Computed values

[LAK with a full core hole on r²SCAN geometries] amorphous In-Ga oxide (In:Ga = 1:5), O atom (neighbours Ga at 1.78 Å (which has 4 O), Ga at 1.78 Å (4 O)), defect-free, quenched sample 6, 1 eV broadening, energy scale calibrated to ZnO's measured peak (remark: not checked against measurements; a learned potential made the glass): peak cross-section of the O K-edge absorption (1st of 4 peaks) = 0.89 Mb, peak cross-section of the O K-edge absorption (2nd of 4 peaks) = 0.85 Mb, peak cross-section of the O K-edge absorption (3rd of 4 peaks) = 0.81 Mb, peak cross-section of the O K-edge absorption (4th of 4 peaks) = 0.49 Mb
[DFT (r2SCAN)] HfZrO4 (Pc), Al on Zr's site next to La on Hf's site, polar orthorhombic phase, Hf and Zr in alternate (001) planes, charge -2: Bader charge of O (one atom 1.1 Å from the defect's centre) = -1.44 e, Bader charge of O (one atom 1.7 Å from the defect's centre) = -1.43 e, Bader charge of O (one atom 2.6 Å from the defect's centre) = -1.31 e, Bader charge of O (one atom 2.7 Å from the defect's centre) = -1.33 e, Bader charge of O (one atom 3.0 Å from the defect's centre) = -1.30 e, Bader charge of O (one atom 3.1 Å from the defect's centre, the lower in value of 2 sorts there) = -1.43 e
[r²SCAN+rVV10 on rev-vdW-DF2 geometries] clean Ir(111), ordered monolayer of the carboxylic acid C7H5F9O2 (R-COOH → RCOO* + ½ H2, R = 1H,1H,2H,2H-perfluorohexyl), 1-molecule cell, 2.62 molecules/nm² (remark: this kind of calculation missed its lab check; such changes were mostly too negative): change in work function on coating = -1.20 eV
[rev-vdW-DF2] the reaction N2O* → N2* + O* on Mo(110) precovered with 10.7 CO per nm², 1.12 nm² cell (remark: this method missed its lab check on clean surfaces' barriers; the layer rearranges into a higher form than its reference, and a lower one may exist): reverse activation barrier from the separately adsorbed products = 2.77 eV
[G0W0@ωB97X-D3(BJ)//ωB97X-D3(BJ)] gaseous ZnCl(iPr-amd), name: chloro(N,N'-diisopropylacetamidinato)zinc (remark: not checked against measurements): binding energy of occupied level 2 (counted from the highest, with levels of like energy grouped) = 10.0 eV, binding energy of occupied level 3 (counted from the highest, with levels of like energy grouped) = 10.7 eV, binding energy of occupied level 4 (counted from the highest, with levels of like energy grouped) = 10.7 eV, binding energy of occupied level 5 (counted from the highest, with levels of like energy grouped) = 11.0 eV, binding energy of occupied level 6 (counted from the highest, with levels of like energy grouped) = 11.6 eV, binding energy of occupied level 7 (counted from the highest, with levels of like energy grouped) = 12.3 eV
[G0W0@ωB97X-D3(BJ)//ωB97X-D3(BJ)] gaseous Pd(O2CH)2, name: bis(formato)palladium (remark: not checked against measurements): binding energy of occupied level 13 (counted from the highest, with levels of like energy grouped) = 16.7 eV, binding energy of occupied level 14 (counted from the highest, with levels of like energy grouped) = 17.3 eV, binding energy of occupied level 15 (counted from the highest, with levels of like energy grouped) = 17.8 eV, binding energy of occupied level 16 (counted from the highest, with levels of like energy grouped) = 20.8 eV, binding energy of occupied level 17 (counted from the highest, with levels of like energy grouped) = 21.1 eV, binding energy of occupied level 18 (counted from the highest, with levels of like energy grouped) = 31.0 eV
[RPBE + a Boltzmann size-effect model] Nb5B6 (Cmmm), averaged over orientations, single crystal with fully diffuse surfaces, with the a axis shorter than b (remark: not checked against measurements; its bulk resistivity comes from a calculation that missed its lab check): thin-film resistivity at 295 K (5 nm thick) = 25.1 μΩ cm, thin-film resistivity at 295 K (10 nm thick) = 19.1 μΩ cm, thin-film resistivity at 295 K (20 nm thick) = 15.9 μΩ cm, thin-film resistivity at 295 K (50 nm thick) = 14.0 μΩ cm
[DFT (r2SCAN)] Zr on Ru's site in amorphous Ru50Zr50, mean over sites (remark: this method missed its lab check; a learned potential made the glass; only 1 site gave a value; sites were chosen for an easy hop of the host's atom): activation energy of the vacancy hop relative to Ru's own (barrier difference less binding) = -0.17 eV